## LiSr2CuAs2 in P-6m2
HSE06 results
theoretical band gap: 1.22 eV

## ordered Ba0.5Ca0.5Al2O4 in Imm2
HSE06 results
theoretical band gap: 6.34 eV

## C5H12GaN in P21/c
HSE06 results
theoretical band gap: 6.02 eV

## Cs2CuPuBr6 in C2/m
r²SCAN+U results
theoretical band gap: 1.52 eV

## AgInBr5 in C2/c
r²SCAN+rVV10 results
theoretical band gap: 0.00 eV

## GdCu2ScO2Se2 in P4mm
r²SCAN results
theoretical band gap: 1.32 eV

## YMn6Sn4Ge2 in P6/mmm
r²SCAN results
theoretical band gap: 0.00 eV

## C17H15NO3 in P-1
r²SCAN+rVV10 results
theoretical band gap: 3.30 eV

## LiAg3F4 in Pmn21
HSE06 results
theoretical band gap: 2.31 eV

## Yb(HF)(BF4)2F in P21/m
HSE06 results
theoretical band gap: 5.84 eV

## Ca2Fe2Si2C in C2/m
HSE06 results
theoretical band gap: 0.00 eV

## ordered BiSBr0.5Cl0.5 in Pmm2
HSE06 results
theoretical band gap: 2.13 eV